BCaNPd (P4/nmm), +3% biaxial strain in the (110) plane; SevenNet-l3i5 (machine-learned potential); ΔE vs. the undeformed cell: 15.68 meV/atom; average in-plane stress (tensile positive): 5.771 GPa
wurtzite PoZn, +3% biaxial strain in the (0001) plane, other dimensions held; DFT-LDA; ΔE vs. the undeformed cell: 17.71 meV/atom; average in-plane stress (tensile positive): 2.897 GPa
Hf4N8SnZr (Amm2), -2.4% uniaxial strain along [010]; r2SCAN meta-GGA; ΔE vs. the undeformed cell: 12.76 meV/atom; uniaxial stress σ (positive in tension): -14.22 GPa
AlCuPt2 (P2/m), +1% uniaxial strain along [001]; EAM (force field) (remark: doubtful: it relaxed to a cell whose proportions differ from the given one's by over 8%); ΔE vs. the undeformed cell: 0.771 meV/atom; uniaxial stress σ (positive in tension): 1.774 GPa
Co3Cu (P-6m2), +0.8% biaxial strain in the (0001) plane; PET-OMat-S (machine-learned potential); ΔE vs. the undeformed cell: 1.613 meV/atom; average in-plane stress (tensile positive): 2.833 GPa
NbFe2Co8 (C2/m), +1.8% shear strain between [010] and [100]; PET-OMat-S (machine-learned potential); ΔE vs. the undeformed cell: 1.325 meV/atom; tangential stress: 2.037 GPa
AsLaO4 (I41/amd), -3% biaxial strain in the (001) plane; HSE06 hybrid DFT (remark: doubtful: two programs disagree under PBEsol); ΔE vs. the undeformed cell: 16.98 meV/atom
Cd2Sn2PSb3 (C2), +1.2% biaxial strain in the (001) plane; SOGGA; ΔE vs. the undeformed cell: 1.833 meV/atom; average in-plane stress (tensile positive): 0.808 GPa
MgPbSSe (R3m), +1.2% uniaxial strain along [0001]; PET-OMat-S (machine-learned potential); ΔE vs. the undeformed cell: 0.776 meV/atom; uniaxial stress σ (positive in tension): 0.892 GPa
ordered PbGe0.75Sn0.25 (Cmm2), +2% biaxial strain in the (100) plane; r2SCAN meta-GGA (remark: doubtful); ΔE vs. the undeformed cell: 4.344 meV/atom
Hg2O4S (P2/c), +1.2% biaxial strain in the (001) plane; MACE-MPA-0+D3(BJ) (machine-learned potential); ΔE vs. the undeformed cell: 0.810 meV/atom; average in-plane stress (tensile positive): 0.639 GPa
AsHf2Mg2Sb (Cmcm), -0.5% biaxial strain in the (001) plane; PET-OMat-S (machine-learned potential); ΔE vs. the undeformed cell: 0.532 meV/atom; average in-plane stress (tensile positive): -0.779 GPa
PtSnU (P-62m), +1% uniaxial strain along [1-100]; PET-OMat-S (machine-learned potential); ΔE vs. the undeformed cell: 0.507 meV/atom; uniaxial stress σ (positive in tension): 0.740 GPa
nevskite (BiSe) (P-3m1), -1.5% uniaxial strain along [1-100]; vdW-DF3-opt1; ΔE vs. the undeformed cell: 0.971 meV/atom; uniaxial stress σ (positive in tension): -0.740 GPa
ZrTe5 (Cmcm), -1.5% uniaxial strain along [001]; rev-vdW-DF2; ΔE vs. the undeformed cell: 1.582 meV/atom; uniaxial stress σ (positive in tension): -1.007 GPa
Rh5Ta3 (Cmmm), -2.4% biaxial strain in the (010) plane; PET-OMat-S (machine-learned potential); ΔE vs. the undeformed cell: 20.13 meV/atom; average in-plane stress (tensile positive): -9.071 GPa